Calculated properties

## Co6Cu2AgAl6 [Fmmm, orthorhombic]
r2SCAN results
density of states within about 0.4 eV of the Fermi level: 0.582 states/eV per atom
spin polarisation near the Fermi level: -51.50 %
largest spin moment on one atom: 1.491 μB

## MgRhNiIn [F-43m], neutral In-on-Ni antisite, 32-atom cell, from the pure elements
r2SCAN results
defect formation energy: 1.30 eV

## Co3PdNi [R3m, rhombohedral]
r2SCAN-L results
density of states within about 0.4 eV of the Fermi level: 1.075 states/eV per atom
spin polarisation near the Fermi level: -70.09 %
largest spin moment on one atom: 1.816 μB

## Mg2Cd3Se2Te3 [I-4m2], (100) surface, 6.7 Å film
HSE06 results
surface energy: 0.33 J/m²

## V7Ru [Im-3m, cubic], point defect v_V× (next to 2 Ru and 6 V), 32-atom cell
r2SCAN+SOC results
density of states within about 0.4 eV of the Fermi level: 1.220 states/eV per atom

## Ba3Ag8Ga3 [P-1, triclinic], point defect V_Ag× (next to 4 Ag, 5 Ba and 1 Ga), 28-atom cell
r2SCAN results
density of states within about 0.4 eV of the Fermi level: 0.471 states/eV per atom

## ordered Ba0.5Sr0.5AgSbSe3 [Pm, monoclinic]
r2SCAN results
hole mass (harmonic mean over directions): 0.909 m_e
highest zone-centre vibration of the computed cell: 174.6 cm⁻¹
energy of mixing from BaAgSbSe3 and SrAgSbSe3 in the P21/m structure: 2.942 meV/atom

## B-V2O5 [C2/c]
r2SCAN+rVV10 results
computed widest gap near the Fermi level: 1.759 eV
computed gap between filled and empty levels: 1.759 eV
observed: V2O5 (Pmmn): band gap 2.1 eV

## MnSb2O6 [P-31m], (11-20) surface, 5.2 Å film
PBEsol results
remark: doubtful
surface energy: 0.87 J/m²

## CuAsO4 [C2/c, monoclinic], point defect Cu_As×, 36-atom cell
GW (G₀W₀@r2SCAN) results
computed widest gap near the Fermi level: 1.249 eV
computed gap between filled and empty levels: 1.249 eV

## Cu2NiSiO5 [C2/m, monoclinic]
M06-SX results
net moment: 0.44 μB per atom

## Sr4In2N [I41/amd]
HSE03 results
density of states within about 0.4 eV of the Fermi level: 0.376 states/eV per atom